DFT results

the Ca + Ni system (two neutral atoms in free space) (lowest electronic state found, relative to the separate atoms) was studied in scalar-relativistic ωB97M-V (remark: not checked against measurements), where its interaction energy (1.8 Å apart) equals 0.369 eV and its interaction energy (2 Å apart) equals -0.190 eV.

an isolated pair of neutral Si atoms (lowest electronic state found, relative to the separate atoms) was studied in scalar-relativistic MP2 (remark: not checked against measurements), where its interaction energy (0.4 Å apart) equals 957.1 eV, its interaction energy (0.45 Å apart) equals 742.5 eV, its interaction energy (0.5 Å apart) equals 552.1 eV, its interaction energy (0.6 Å apart) equals 309.3 eV, its interaction energy (0.7 Å apart) equals 183.6 eV and its interaction energy (0.8 Å apart) equals 115.2 eV.

Within scalar-relativistic LDA, an isolated pair of neutral Pt and Au atoms (lowest electronic state found, relative to the separate atoms) (remark: not checked against measurements; lacks spin-orbit coupling, which matters here) is found to have an interaction energy (2 Å apart) of -0.888 eV, an interaction energy (2.2 Å apart) of -2.951 eV and an interaction energy (2.4 Å apart) of -3.367 eV.

the Rh + Te system (two neutral atoms in free space) (lowest electronic state found, relative to the separate atoms) was studied in scalar-relativistic ωB97M-V (remark: not checked against measurements), where its interaction energy (0.35 Å apart) equals 8877.8 eV, its interaction energy (0.4 Å apart) equals 6128.5 eV, its interaction energy (0.45 Å apart) equals 4430.1 eV, its interaction energy (0.5 Å apart) equals 3298.9 eV, its interaction energy (0.6 Å apart) equals 1880.8 eV and its interaction energy (0.7 Å apart) equals 1081.9 eV.

the N + Xe system (two neutral atoms in free space) (lowest electronic state found, relative to the separate atoms) was studied in scalar-relativistic r2SCAN (remark: not checked against measurements), where its interaction energy (0.2 Å apart) equals 7024.4 eV, its interaction energy (0.25 Å apart) equals 4339.7 eV, its interaction energy (0.3 Å apart) equals 2861.5 eV, its interaction energy (0.35 Å apart) equals 1996.2 eV, its interaction energy (0.4 Å apart) equals 1444.6 eV and its interaction energy (0.45 Å apart) equals 1062.2 eV.

Within scalar-relativistic MP2, the Cl + Ta system (two neutral atoms in free space) (lowest electronic state found, relative to the separate atoms) (remark: not checked against measurements; lacks spin-orbit coupling, which matters here) is found to have an interaction energy (1.6 Å apart) of 4.964 eV.

the Y + Hf system (two neutral atoms in free space) (lowest electronic state found, relative to the separate atoms) was studied in scalar-relativistic CCSD(T) (remark: not checked against measurements), where its interaction energy (0.4 Å apart) equals 6507.3 eV, its interaction energy (0.45 Å apart) equals 4587.5 eV, its interaction energy (0.5 Å apart) equals 3265.3 eV, its interaction energy (0.6 Å apart) equals 1700.5 eV, its interaction energy (0.7 Å apart) equals 960.5 eV and its interaction energy (0.8 Å apart) equals 575.4 eV.

Within scalar-relativistic r2SCAN, an isolated pair of neutral Hf and W atoms (lowest electronic state found, relative to the separate atoms) (remark: not checked against measurements) is found to have an interaction energy (0.9 Å apart) of 434.8 eV and an interaction energy (1 Å apart) of 255.4 eV.

the S + Pd system (two neutral atoms in free space) (lowest electronic state found, relative to the separate atoms) was studied in scalar-relativistic r2SCAN (remark: not checked against measurements), where its interaction energy (2 Å apart) equals -3.255 eV.

an isolated pair of neutral C and Fe atoms (lowest electronic state found, relative to the separate atoms) was studied in scalar-relativistic ωB97M-V (remark: not checked against measurements), where its interaction energy (0.8 Å apart) equals 49.69 eV, its interaction energy (0.9 Å apart) equals 26.01 eV, its interaction energy (1 Å apart) equals 12.78 eV, its interaction energy (1.1 Å apart) equals 5.243 eV, its interaction energy (1.2 Å apart) equals 0.946 eV and its interaction energy (1.3 Å apart) equals -1.369 eV.

Within scalar-relativistic CCSD(T), the H + He system (two neutral atoms in free space) (lowest electronic state found, relative to the separate atoms) (remark: not checked against measurements) is found to have an interaction energy (0.05 Å apart) of 468.7 eV, an interaction energy (0.07 Å apart) of 306.8 eV, an interaction energy (0.1 Å apart) of 188.0 eV, an interaction energy (0.125 Å apart) of 134.5 eV, an interaction energy (0.15 Å apart) of 100.3 eV and an interaction energy (0.2 Å apart) of 60.39 eV.

the N + Pd system (two neutral atoms in free space) (lowest electronic state found, relative to the separate atoms) was studied in scalar-relativistic CCSD(T) (remark: not checked against measurements), where its interaction energy (1.6 Å apart) equals -1.320 eV.